Simulation summary

When the (201) Sc2CaTe4 surface (C2/m, monoclinic) is calculated with r2SCAN+rVV10, the specific surface energy is 0.46 J/m^2.